DFT results

two-atom system of uncharged Zr and Xe in free space, lowest-energy electronic solution found, interaction potential in units of the bare nucleus–nucleus Coulomb energy / scalar-relativistic r2SCAN (remark: not checked against measurements; r2SCAN's free Zr atom has a configuration that isn't the lowest in CCSD(T)) / screening function (1.1 Å apart): 0.00669 / screening function (1.2 Å apart): 0.00508 / screening function (1.3 Å apart): 0.00388 / screening function (1.4 Å apart): 0.00294 / screening function (1.5 Å apart): 0.00220 / screening function (1.6 Å apart): 0.00165
amorphous In-Ga oxide (In:Ga = 3:1), O atom (bonded to 3 In at 2.12 to 2.17 Å), defect-free, quenched sample 3 / DFT (r2SCAN) (remark: such values missed their lab check; a learned potential made the glass) / quadrupole coupling C_Q of ¹⁷O: 3.60 MHz / field-gradient asymmetry η: 0.30